| Crystal | System | Functional | Remark | Result |
|---|---|---|---|---|
| Si3H8(a) → SiH3SiH2SiH2(a) + H(a) on the Si-terminated (111) face of CoSi2 | - | r²SCAN+rVV10//rev-vdW-DF2 | not checked against measurements; an adsorbed state has a lower form, perhaps behind a barrier; a pose with a barely broken bond is lower | reaction energy E_rxn, non-interacting separate adsorbates -1.30 eV |
| NH2NH* dissociation into NH2* and NH* on Ru(0001) | - | rev-vdW-DF2 | not checked against measurements | reaction energy E_rxn, non-interacting separate adsorbates -1.60 eV |
| the reaction vtms* → Si(CH3)3* + CH2CH* on Cu(111) | vtms: vinyltrimethylsilane, SiC5H12 | optB88-vdW//rev-vdW-DF2 | not checked against measurements | reaction energy E_rxn, non-interacting separate adsorbates 0.54 eV |
| the reaction Al(CH3)2Cl2* → Al(CH3)Cl2* + CH3* on Al/Sc-terminated Al3Sc(111) | - | optB88-vdW//rev-vdW-DF2 | this method puts whole depositions too far uphill | reaction energy E_rxn, non-interacting separate adsorbates -0.19 eV |
| Mo native oxide, modeled as a-MoO3 with 4.1 OH/nm² | reaction O-[C3H9Si]* + Hf(NMe2)4 → O-Hf(NMe2)3* + [C3H9Si]NMe2 (Hf(NMe2)4 = tetrakis(dimethylamido)hafnium) at a full inhibitor layer of (dimethylamino)trimethylsilane (bound by SiMe3(NMe2) + H* → SiC3H9* + C2H7N; 2.7 per nm²), 1.46 nm² cell | rev-vdW-DF2//r²SCAN+rVV10 | not checked against measurements; one patch of a glass that a learned potential made | E(adsorbed products) − E(separated reactants) 0.36 eV |
| Mo(110): cyclo[CCHCHCHCH]* → cyclo[CCCHCHCH]* + H* | - | optB88-vdW//rev-vdW-DF2 | not checked against measurements | reaction energy E_rxn, non-interacting separate adsorbates -0.50 eV |
| non-crystalline HfO2 | reaction Hf-O + H2 → Hf-H + H-O of one molecule with one Hf-O bond, at one 2 Å bond picked as typical, with the attacked Hf bonded to 5 O, and the leaving O to 4 Hf at angles of 102°, 108° and 123° to the bond | PBE0-D3(BJ) on r²SCAN+rVV10 geometries | the same calculation in r2SCAN+rVV10 missed its lab check on reaction energies; a learned potential made the glass; other bonds change too; the search is unsure in glasses with a metal; the attacked bond doesn't fully break | product-state energy with the free molecule plus empty glass as the zero of energy (negative = more stable) 1.31 eV |
| step in which adsorbed CH3CH(CH)NC(CH3)NCH(CH2)CH3 and adsorbed O react to give adsorbed CH3CH(CH)NC(CH3)NCH(CH)CH3 and adsorbed OH on Co(0001) | - | r²SCAN+rVV10//rev-vdW-DF2 | not checked against measurements; its magnetic state may differ from rev-vdW-DF2's | reaction energy E_rxn, non-interacting separate adsorbates -0.28 eV |
| CH3CH2CH2* dissociation to CH3CH2CH* + H* at the (111) surface of platinum | - | optB88-vdW//rev-vdW-DF2 | not checked against measurements | reaction energy E_rxn, non-interacting separate adsorbates 0.08 eV |
| surface reaction CH3NH* → CH3N* + H* on the Si-terminated MnP-type RhSi(011) surface (axes b < a < c) | - | optB88-vdW//rev-vdW-DF2 | not checked against measurements | reaction energy E_rxn, non-interacting separate adsorbates 1.10 eV |
| fragmentation of surface-bound CH3NC into surface-bound CH3 and CN on the (001) face of beta-Mo2N terminated by molybdenum and nitrogen | - | RPBE//rev-vdW-DF2 | not checked against measurements | reaction energy E_rxn, non-interacting separate adsorbates -0.08 eV |
| surface step H2* + I* → HI* + H* over Si-terminated MoSi2(112) (tetragonal phase) | - | RPBE//rev-vdW-DF2 | not checked against measurements | reaction energy E_rxn, non-interacting separate adsorbates 0.86 eV |
| wurtzite CoO(0001) with 5.7 bridging OH per nm² (a model of native cobalt oxide) | reaction Ru(EtCp)2 → C14H17Ru* + H* (by C-H scission; Ru(EtCp)2 = bis(ethylcyclopentadienyl)ruthenium) at a full inhibitor layer of acetic acid (bound by AcOH + OH* → C2H3O2* + H2O; 5.7 per nm²), 1.40 nm² cell | rev-vdW-DF2//r²SCAN+rVV10 | not checked against measurements; this method nearly closes the oxide's gap | E(adsorbed products) − E(separated reactants) 1.86 eV |
| amorphous TiO2 with 4.1 OH per nm² | reaction [C4H9S]* + Hf(NMe2)4 → NMe2* + [C4H9S]Hf(NMe2)3 (Hf(NMe2)4 = tetrakis(dimethylamido)hafnium) at a full inhibitor layer of butanethiol (bound by BuSH + OH* → C4H9S* + H2O; 2.7 per nm²), less one molecule per cell,, 1.46 nm² cell | r²SCAN+rVV10 | not checked against measurements; one patch of a glass that a learned potential made | reaction energy including product desorption, relative to the separated reactants -0.06 eV |
| α-cristobalite SiO2(101) with 4.9 single silanols per nm² | reaction O-SiMe3* + OH → O-SiMe2(OH)* + Me (ligand's substitution by a radical; following O-H* + SiMe3(NMe2) → O-SiMe3* + HNMe2; the grafted Si is bonded to one O of the surface), 1.63 nm² cell | HSE06-D3(BJ)//r²SCAN+rVV10 | not checked against measurements; other bonds change too | E_rxn (separated products vs. separated reactants) -1.61 eV; E(adsorbed products) − E(separated reactants), before desorption -1.88 eV; energy of desorption of the gaseous product 0.27 eV |
| CCCHCCF* → CCCHCC* + F* on the Al-terminated θ-CuAl2(001) surface | - | RPBE//rev-vdW-DF2 | not checked against measurements | reaction energy E_rxn, non-interacting separate adsorbates -1.42 eV |
| hydrogenated a-SiCN containing 39 atom % H (Si36N22C28H54 supercell) | reaction Si-CH3 + HCl → Si-Cl + CH4 of one molecule with one Si-CH3 bond, at one 1.87 Å bond picked for a low transition state, with the attacked Si bonded to 1 N and 3 C, and the leaving C to 3 H and 1 Si at angles of 111°, 111° and 112° to the bond | rev-vdW-DF2 on r²SCAN+rVV10 geometries | the same calculation in r2SCAN+rVV10 missed its lab check on reaction energies; the glass is a bond-switching model | ΔE_rxn (vs. free molecule + empty glass, by-product removed to the gas phase, negative = favourable) -1.25 eV |
| the reaction CH3CHCH* → CH3CCH* + H* on Al/Ir-terminated IrAl(110) | - | rev-vdW-DF2 | not checked against measurements | reaction energy E_rxn, non-interacting separate adsorbates -0.60 eV |
| reaction Si2H6* → 2 SiH3* on Si-terminated C54-TiSi2(111) precovered with 8.8 Br per nm² | 1.36 nm² cell | RPBE//rev-vdW-DF2 | not checked against measurements; the surface itself rearranges; an adsorbed state may be short-lived; the layer has a lower arrangement that the search missed; may include a further rebuilding of the surface; the layer is metastable | reaction energy E_rxn, non-interacting separate adsorbates 2.23 eV |
| COOH* dissociation to CO2* + H* at the (111) surface of nickel | - | optB88-vdW//rev-vdW-DF2 | not checked against measurements | reaction energy E_rxn, non-interacting separate adsorbates -0.18 eV |
| amorphous Ta2O5 with 4.7 OH per nm² | reaction O-H* + MoCl5 → O-MoCl4* + HCl at a full inhibitor layer of bis(dimethylamino)dimethylsilane (bound by SiMe2(NMe2)2 + H* → SiC4H12N* + C2H7N; 3.1 per nm²), less one molecule per cell,, 1.27 nm² cell | optB88-vdW//r²SCAN+rVV10 | not checked against measurements; one patch of a glass that a learned potential made; other bonds change too; the slab has a lower form | reaction energy including product desorption, relative to the separated reactants -1.03 eV |
| SiF3I(a) → SiF2I(a) + F(a) on NiSi(111)-Ni/Si | - | rev-vdW-DF2 | not checked against measurements | reaction energy E_rxn, non-interacting separate adsorbates -1.28 eV |
| hydroxylated monoclinic ZrO2(-111) with 4.5 bridging OH nm⁻² | reaction MoO2Br2 → MoO2Br* + Br*, 1.33 nm² cell | r²SCAN+rVV10 | not checked against measurements | E(adsorbed products) − E(separated reactants) -2.66 eV |
| amorphous Si3N4 with 4.3 NH2 and 4.3 NH per nm² | reaction N-H* + SiMe3(NMe2) → N-SiMe3* + HNMe2 (first ligand exchange), 1.16 nm² cell | HSE06-D3(BJ)//r²SCAN+rVV10 | not checked against measurements; its edge-sharing tetrahedra may be unusually reactive; one patch of a glass that a learned potential made | E_rxn (separated products vs. separated reactants) -0.54 eV; E(adsorbed products) − E(separated reactants), before desorption -1.07 eV; energy of desorption of the gaseous product 0.53 eV |
| COH(a) → CO(a) + H(a) on the Al-terminated (110) face of Al3Ti | - | rev-vdW-DF2 | not checked against measurements | reaction energy E_rxn, non-interacting separate adsorbates -0.79 eV |
| the reaction CH3C(CH2)NCHCNC* → CH3C(CH2)NCHC* + CN* on Ni-terminated δ-Ni2Si(100) (axes b < a < c) | - | rev-vdW-DF2 | not checked against measurements; the surface itself rearranges | reaction energy E_rxn, non-interacting separate adsorbates -0.37 eV |
| BNB* dissociation to BN* + B* at the (211) surface of iridium | - | rev-vdW-DF2 | not checked against measurements | reaction energy E_rxn, non-interacting separate adsorbates -0.61 eV |
| clean strained Si(001)-(2×1), ε∥ = −3.0% | reaction Sn (adatom) + Si (top layer) → Sn (top layer) + Si (adatom) (an adatom's exchange into the top layer), 2.22 nm² cell | rev-vdW-DF2//r²SCAN+rVV10 | not checked against measurements | reaction energy (negative = exothermic) 0.59 eV; best-site reaction energy to the product, among the sites sampled 0.29 eV |
| H loss from cyclic CH2CH2CH2CH2CH* to cyclic CH2CH2CH2CHCH* and adsorbed H on Si-terminated NbSi2(10-12) | - | RPBE//rev-vdW-DF2 | not checked against measurements | reaction energy E_rxn, non-interacting separate adsorbates 0.41 eV |
| the reaction SiH2CH3* → CH3* + SiH2* on Si-terminated TiSi(210) (axes b < c < a) | - | optB88-vdW//rev-vdW-DF2 | not checked against measurements | reaction energy E_rxn, non-interacting separate adsorbates 0.63 eV |
| step in which adsorbed CH3C and adsorbed O react to give adsorbed CH2C and adsorbed OH on Rh(211) | - | RPBE//rev-vdW-DF2 | not checked against measurements | reaction energy E_rxn, non-interacting separate adsorbates 0.15 eV |
| SiN:H (amorphous, H content 20 at.%, model Si44N62H26) | reaction Si-H + HBr → Si-Br + H2 of one molecule with one Si-H bond, at one 1.47 Å bond picked as typical, with the attacked Si bonded to 1 H and 3 N, and the leaving H to 1 Si | rev-vdW-DF2 on r²SCAN+rVV10 geometries | the same calculation in r2SCAN+rVV10 missed its lab check on reaction energies; the glass is a bond-switching model | ΔE_rxn (vs. free molecule + empty glass, by-product removed to the gas phase, negative = favourable) 0.24 eV |